First-principles data

Task: estimate the MACE-MPA-0+D3(BJ) (machine-learned potential) result for monoclinic Al2InO6Y (space group Cm, no. 8).
Answer: energy of formation -2.96 eV/atom

Q: What does PET-OMAD-S (machine-learned potential) give for trigonal CGe2Pb (space group P3m1, no. 156) (remark: doubtful: it includes the strain energy of another functional's geometry)?
A: The energy of formation is 0.54 eV/atom.

Q: What does PET-OMAD-S (machine-learned potential) give for rhombohedral ClNSn2 (space group R-3m, no. 166) (remark: without LO-TO splitting)?
A: The top optical phonon is 198 cm-1.

Task: estimate the SCAN result for tetragonal PbTiO3 (space group P4mm) (remark: doubtful: it relaxed to a cell whose proportions differ from the given one's by over 8%).
Answer: bulk modulus 86 GPa
As measured, it has a bulk modulus of 85.7 GPa (tetragonal perovskite, X-ray diffraction).

Q: What does DFT-PBEsol give for TiMo2Si6 (space group C222)?
A: The density of states within about 0.2 eV of the Fermi level is 0.388 states/eV per atom.

Q: What does PBE+D3(BJ) give for trigonal AlAsBiP (space group P3m1, no. 156) (remark: doubtful: it includes the strain energy of another functional's geometry)?
A: The energy of formation is -0.04 eV/atom.

Task: estimate the PBE+D3(BJ) result for monoclinic AlCl4Cu (space group P2/m, no. 10) (under uniaxial strain of +2.4% in the [100] direction, other dimensions fixed).
Answer: mean distance to the nearest neighbour 2.349 Å, shortest distance from Cu to its first shell of neighbours 2.459 Å and longest distance from Cu to its first shell of neighbours 2.632 Å

Task: estimate the PET-OMAD-S (machine-learned potential) result for Ag9InBi2 (space group P-6m2).
Answer: bulk modulus 84 GPa

Q: What does PBE+U give for orthorhombic KO6ScZr2 (space group Amm2, no. 38)?
A: The hole mass (harmonic mean over directions) is 1.808 m_e.

Task: estimate the revTPSS result for rhombohedral CdPbSeTe (space group R3m, no. 160) (+0.8% uniaxial strain parallel to [0001]).
Answer: energy relative to the unstrained cell 0.229 meV/atom and uniaxial stress, positive in tension 0.336 GPa

Q: What does DFT-PBE give for trigonal CrN5NbW3 (space group P3m1, no. 156)?
A: The net moment is 0.07 μB/atom.

Task: estimate the DFT-PBEsol result for γ-Si3N4 (space group Fd-3m).
Answer: static permittivity 12.5
Measurements on Si3N4 (amorphous) find a static permittivity of 7 (low-frequency).